Computed values

Sc₃Pd₂Zn₇ (space group C2/m, monoclinic), palladium-site nickel, substituted fraction x = 1/6 by PBEsol -> ΔE_sub 0.75 eV
InAl₃P₂As₂ (space group P-4m2, tetragonal), aluminum-site beryllium (next to 2 As and 2 P), substituted fraction x = 1/12 by DD-RSH-CAM -> computed energy gap between occupied and unoccupied states 0.000 eV
Pt2CuAl (space group P4/mmm), Ag substituting for Al, 1 in 8 by HSE06 -> electronic density of states near the Fermi level (within about 0.4 eV) 0.190 states/eV per atom
TiWMn4 (space group F-43m) by r²SCAN -> lattice parameter a 6.645 angstrom
In₃Sb₂ (space group P-3m1, trigonal) by HSE06 -> electronic density of states near the Fermi level (within about 0.2 eV) 0.309 states/eV per atom
LiRaFeF₆(11-20) (space group P312, trigonal), 8.0-Å-thick slab by HSE06 -> E_surf 0.51 J/m2
TiTaNi2Si2 (space group Amm2), (010) surface, 5.9 Å film by HSE06 -> computed Eg 0.00 eV
VW₅N₆ (space group P-6m2, hexagonal), nitrogen-site carbon (site 1 of 3), substituted fraction x = 1/24 by r2SCAN+D3(BJ)-ATM -> electronic density of states near the Fermi level (within about 0.4 eV) 0.465 states/eV per atom
VSn₂PtSe₈ (space group P2/m, monoclinic), selenium-site chlorine (next to 1 Pt and 2 Sn), substituted fraction x = 1/16 by r2SCAN+D3(BJ) -> ΔE_sub -1.17 eV
U3Si (space group I4/mcm), (101) surface, 4.8 Å film by HSE06 (remark: doubtful: it includes the strain energy of another functional's geometry) -> E_surf 1.67 J/m2
PtSiS₃ (space group C2/m, monoclinic) by rev-vdW-DF2 -> median optical excitation energy 5.071 eV
RbBrF₂(11-20) (space group R-3m, rhombohedral), 9.1-Å-thick slab by LDA -> VBM depth below vacuum 6.18 eV
zinc-blende ZnS, sulfur-site tellurium, substituted fraction x = 1/16 by HSE06 (remark: doubtful: it includes the strain energy of another functional's geometry) -> ΔE_sub 1.09 eV
MgMnNi₂N (space group P4/mmm, tetragonal) by SevenNet-0 (machine-learned potential) -> mean atomic volume 11.4 Å³/atom
Ag₄Cu₃(001) (space group C2/m, monoclinic), 22.6-Å-thick slab by PBEsol -> E_surf 1.18 J/m2
Sc₆Al₂CN (space group Fm-3m, cubic), neutral aluminum vacancy defect, 40-atom simulation cell, with respect to the elemental phases by PBEsol -> formation enthalpy 4.01 eV
Sn₃Ge₁₃ (space group Cm, monoclinic), neutral tin vacancy defect (site 2 of 3), supercell size: 32 atoms, chemical potential limit: Sn-rich by LDA (remark: doubtful: it includes the strain energy of another functional's geometry) -> formation enthalpy 1.72 eV
LaScNiS₃(010) (space group P2₁/m, monoclinic), 7.5-Å-thick slab by r²SCAN -> conduction band minimum below the vacuum level 3.55 eV
ScGeTe₄ (space group Cmc2₁, orthorhombic), atomically thin sheet, 1 layer thick by SOGGA (remark: doubtful: it includes the strain energy of another functional's geometry) -> E_f -0.44 eV/atom
V3W2Mo3 (space group Immm), (100) surface, 6.1 Å film by HISS (remark: doubtful: it includes the strain energy of another functional's geometry) -> E_surf 3.77 J/m2
Zr₅TiN₆ (space group C2/m, monoclinic), neutral zirconium vacancy defect (site 2 of 3), 36-atom simulation cell, with respect to the elemental phases by HSE06 (remark: doubtful: it includes the strain energy of another functional's geometry) -> formation enthalpy 2.58 eV
WMoS3Se (space group Pmc21), Sb substituting for S (site 3 of 3), 1 in 12 by r²SCAN (remark: doubtful: the moment doesn't fit the electron count, so bands are partly filled on this k-mesh) -> total spin moment ms of the cell 0.885 μ_B, largest local magnetic moment (spin contribution) 0.153 μ_B
Ca₂MoN₃(001) (space group P-1, triclinic), 11.8-Å-thick slab by r²SCAN -> computed Eg 1.61 eV
2H-ScCuO2 (space group P63/mmc), Mn substituting for Cu, 1 in 8 by GW (G₀W₀@r2SCAN) (remark: doubtful) -> computed widest band gap in the vicinity of the Fermi level 0.948 eV; vs observed: undoped ScCuO2 (phase not stated): optical gap = 3.3 eV